Formula	Symmetry	System	Theory	Remark	Result	measured
CsK2AsO4	I-42m, tetragonal	-0.5% [110] uniaxial strain	PBEsol	-	E_strain 0.026 meV per atom; uniaxial normal stress (compression negative) -0.068 GPa	-
SrBa3Ti4O12	Amm2, orthorhombic	-	HSE06	-	calculated E_gap 3.3 eV	-
CaTlInPbI6	R3, rhombohedral	-	PET-OMat-S (machine-learned potential)	-	bulk elastic modulus 15 GPa	-
Pb3Be3S2Se4	Cm	+0.75% uniaxial strain along [010]	PBEsol+D3(BJ)	-	cell volume per atom 23 Å^3/atom	-
AgNCO	Cm, monoclinic	-	sX-LDA	-	calculated E_gap 3.1 eV	-
Cd3Zn2S3Te2	I-4m2	-	PET-OMAD-S (machine-learned potential)	-	minimum optical phonon frequency ω_min at the Γ point (imaginary modes negative) 34.10 cm-1	-
delafossite YCuO2	R-3m	-	HSE06	-	calculated E_gap 3.9 eV	YCuO2 (phase not stated): optical gap 3.5 eV
Pb3CdTe4	R-3m, rhombohedral	-	GFN1-xTB (tight binding)	-	minimum optical phonon frequency ω_min at the Γ point (imaginary modes negative) 54.55 cm-1	-
CuGe2SSe2	P3m1, trigonal	-	r²SCAN	doubtful: it includes the strain energy of another functional's geometry	formation enthalpy -0.1 eV/atom	-
Ni7Zn3	C2/m	no spin	HSE06	-	calculated E_gap 0.0 eV	-
Ti7CoCu8	Pmm2, orthorhombic	+3% [001] uniaxial strain	EAM (force field)	-	cell volume per atom 14 Å^3/atom	-
TiW3S6Se2	R-3m, rhombohedral	-	HSEsol	-	calculated E_gap 0.0 eV	-
Cu4Al	P213, cubic	(110) biaxial strain, ε = -1%	PBEsol	doubtful	DOS near E_F (about ±0.4 eV) 0.305 states/eV per atom	-
HfPtS3Te	P3m1, trigonal	-	HSE12s	-	calculated E_gap 0.8 eV	-
LaF2I	R-3m, rhombohedral	(0001) biaxial strain, ε = -3%	r²SCAN+D3(BJ)	-	unit-cell edge length a 4.081 Å; c-axis length 35.06 Å; ρ_calc 5.984 g/cc; average nearest-neighbour interatomic distance 2.625 Å; min. La–1NN distance 2.364 Å; longest La bond length in the first coordination shell 2.610 Å	-
VIn2AlO6	R3	-	LDA	-	net magnetization 0.2 μB per atom	-
Ba2Ir3Pt	C2/m, monoclinic	-	v2-sregTM	-	DOS near E_F (about ±0.4 eV) 0.873 states/eV per atom	-
Pb3RuFe2O9	P4/mmm, tetragonal	-	rMS-RPBEl	doubtful: the cells may be in different spin or electronic states, so their differences needn't come from the stated change	DOS near E_F (about ±0.4 eV) 0.375 states/eV per atom; spin polarization near E_F 6.14 %; maximum site-projected spin moment 3.459 μB	-
MnRhCoGe	F-43m, cubic	-1% [111] uniaxial strain	LDA	-	element-resolved orbital moment for the most magnetic element 0.018 μB; E_strain 1.166 meV per atom; uniaxial normal stress (compression negative) -3.090 GPa	-
CuCo2Ni	I-4m2	-	PET-OMat-S (machine-learned potential)	without LO-TO splitting	maximum zone-center phonon frequency (no LO-TO splitting) 272 cm-1	-
Gd2Ni8PbGe	Immm	-	PBEsol	-	DOS near E_F (about ±0.4 eV) 0.776 states/eV per atom; spin polarization near E_F -0.01 %; maximum site-projected spin moment 6.951 μB	-
Rb4ZnCdSiSn	Cm	-	r²SCAN	-	m_h* (harmonic average over directions) 1.144 m_0	-
Ag3CuS2	I41/a	+1.6% biaxial strain in the (001) plane, other dimensions held	HSE06	-	calculated E_gap 2.0 eV	unstrained Ag3CuS2 (jalpaite, I41/amd): band gap 1.05 eV (298 K, direct)
Y2Ni3SnGe4	P-4m2, tetragonal	-	AM05	-	DOS near E_F (about ±0.2 eV) 0.330 states/eV per atom	-
Zr2CoZn	P4/mmm, tetragonal	at the lattice parameters of Ti2CoZn	HSE06	-	calculated E_gap 0.0 eV	-
Mn14FeGa	Amm2, orthorhombic	-	PBEsol+DMFT	-	max. long-lived d moment (PM state) 0.800 μB; maximum short-time (τ = 0) d-shell moment 2.183 μB; quasiparticle mass enhancement 1.734	-
In2B2Al3As7	R3m, rhombohedral	-	MVS	doubtful: so small a gap may close between the k-points	optical absorption threshold at 10 per micron 2.677 eV; reflectivity at 589 nm 28.44 %; index of refraction at 589 nm 3.272; 589 nm extinction coefficient 0.200; index of refraction at 193 nm 1.754; 193 nm extinction coefficient 2.785	-
Pd5GaP	P4/mmm, tetragonal	-	HSE06	-	cell volume per atom 15 Å^3/atom	-
CoFePdNi	P2/m, monoclinic	-	SevenNet-0 (machine-learned potential)	-	formation enthalpy 0.1 eV/atom	-
Y3Ta2N5O2	I4/mmm, tetragonal	at 10 GPa	PBEsol	doubtful: the gap is so narrow that the bands may be inverted	CBM effective mass 0.09 m_0	-
La2Lu2Ge2O	I4/mmm	-	r²SCAN	-	bulk elastic modulus 82 GPa	-
beta-plumbous oxide	Pbcm, orthorhombic	(100) biaxial strain, ε = +3.6%	MGGAC	-	CBM effective mass 0.35 m_0	-